When the MoCl₄/H₂O thermal ALD process for Mo on Mo(110) (doses: 10 Pa for 2 s then 100 Pa for 10 s, with 5 s purges) is calculated with a mean-field microkinetic model on RPBE//rev-vdW-DF2 (worse than guessing on published processes) (remark: this model missed its lab check; saturation is unsure, as dense layers rebuild the surface; no growth of Mo; that may be false, as this functional puts deposition too far uphill), the net GPC (Mo, 100 °C) is 0.00 atoms/nm², the net GPC (Mo, 200 °C) is 0.00 atoms/nm² and the net GPC (Mo, 300 °C) is -0.040 atoms/nm².